DFT results

Q: What does r²SCAN+rVV10 give for polar Pca2₁ HfO<sub>2</sub> with cation-site La and anion-site H fractions of 6.25% and 3.12% respectively (0 GPa, Hf<sub>30</sub>La<sub>2</sub>O<sub>62</sub>H<sub>2</sub> quasirandom supercell, single configuration)?
A: The V/N<sub>cation</sub> is 33.71 Å3 and the mean polar off-site displacement of the anion sublattice from fluorite is 0.280 Å.

Q: What does r²SCAN+rVV10 give for vacancy-compensated La-doped Pca2₁ ZrO<sub>2</sub>, La on 6.25% of cation sites and vacancies on 1.56% of O sites (-1% biaxially strained (001) film, disorder represented by a single Zr<sub>30</sub>La<sub>2</sub>O<sub>63</sub> SQS, concerted polarization flip, polar and spacer layers exchanging roles)?
A: The volume per cation site at the transition state is 34.13 Å3 and the calculated VBM–CBM gap (at the transition state) is 4.00 eV.

Task: estimate the r²SCAN+rVV10 result for wurtzite GaN co-doped with Zn (12.5% of cation sites) and Ge (12.5% of cation sites) (zero pressure, single Ga<sub>36</sub>Zn<sub>6</sub>Ge<sub>6</sub>N<sub>48</sub> SQS realization, uniform (no nucleation or domain walls) switching through the layered hexagonal structure).
Answer: volume per cation site at the transition state 22.22 Å3, axial ratio c/a at the transition state 1.422 and calculated VBM–CBM gap (at the transition state) 1.10 eV

Q: What does r²SCAN+rVV10 give for zinc blende AlN with Mg on 16.7% of the cation sites and Sn on 16.7% of the cation sites (stress-free, one quasi-random Al32Mg8Sn8N48 cell)?
A: The V/N<sub>cation</sub> is 22.89 Å3.

Q: What does r²SCAN+rVV10 give for layered hexagonal (held flat) ZnO with Ce on 4.17% of the cation sites and compensating vacancies on 4.17% of the cation sites (stress-free, one quasi-random Zn44Ce2O48 cell)?
A: The V/N<sub>cation</sub> is 22.59 Å3 and the lattice parameter ratio c/a is 1.299.

Q: What does r²SCAN+rVV10 give for rock-salt AlN co-doped with 4.17 at.% In and 4.17 at.% Gd (cation basis) (0 GPa, Al<sub>44</sub>In<sub>2</sub>Gd<sub>2</sub>N<sub>48</sub> quasirandom supercell, single configuration)?
A: The V/N<sub>cation</sub> is 17.53 Å3.

Q: What does r²SCAN+rVV10 give for rock salt Al0.75Sc0.25N with Mg on 8.33% of the cation sites and Ti on 8.33% of the cation sites (stress-free, one quasi-random Al28Sc12Ti4Mg4N48 cell)?
A: The V/N<sub>cation</sub> is 18.62 Å3.

Task: estimate the r²SCAN+rVV10 result for wurtzite GaN co-doped with Zn (8.33% of cation sites) and Zr (8.33% of cation sites) ((0001) thin film, -2% epitaxial strain, one Ga<sub>40</sub>Zn<sub>4</sub>Zr<sub>4</sub>N<sub>48</sub> SQS supercell, lowest unconstrained path found for ferroelectric switching of 48 f.u.).
Answer: volume per cation site at the transition state 23.33 Å3, axial ratio c/a at the transition state 1.709 and calculated VBM–CBM gap (at the transition state) 2.05 eV

Task: estimate the r²SCAN+rVV10 result for vacancy-compensated Sc-doped Pca2₁ HfO<sub>2</sub>, Sc on 6.25% of cation sites and vacancies on 1.56% of O sites ((001) thin film, +3% epitaxial strain, one Hf<sub>30</sub>Sc<sub>2</sub>O<sub>63</sub> SQS supercell, lowest unconstrained path found for ferroelectric switching of 32 f.u.).
Answer: volume per cation site at the transition state 34.75 Å3 and calculated VBM–CBM gap (at the transition state) 4.00 eV

Task: estimate the r²SCAN+rVV10 result for wurtzite GaN co-doped with Mg (8.33% of cation sites) and Si (8.33% of cation sites) ((0001)-oriented film at -2% epitaxial strain, biaxial, one Ga<sub>40</sub>Mg<sub>4</sub>Si<sub>4</sub>N<sub>48</sub> special quasirandom structure, uniform switching through the hexagonal layered (h-BN-type) phase).
Answer: volume per cation site at the transition state 21.69 Å3, axial ratio c/a at the transition state 1.672 and calculated VBM–CBM gap (at the transition state) 2.35 eV

Q: What does r²SCAN+rVV10 give for wurtzite ZnO with Na on 4.17% of the cation sites and B on 4.17% of the cation sites (stress-free, one quasi-random Zn44Na2B2O48 cell, lowest unconstrained path found for polarization reversal in 48 formula units)?
A: The volume per cation site at the transition state is 23.36 Å3, the axial ratio c/a at the transition state is 1.601 and the calculated VBM–CBM gap (at the transition state) is 1.26 eV.

Q: What does r²SCAN+rVV10 give for wurtzite Zn0.67Mg0.33O with La on 8.33% of the cation sites and compensating vacancies on 4.17% of the cation sites (stress-free, one quasi-random Zn26Mg16La4O48 cell, lowest unconstrained path found for polarization reversal in 48 formula units)?
A: The volume per cation site at the transition state is 24.59 Å3, the axial ratio c/a at the transition state is 1.552 and the calculated VBM–CBM gap (at the transition state) is 2.20 eV.